Calculated properties

## triclinic C20H15BrN2OS (P-1)
r2SCAN+rVV10 results
calculated band gap: 2.7 eV

## monoclinic CaPbBr4 (P2/m)
DFT-HSE06 results
calculated band gap: 4.1 eV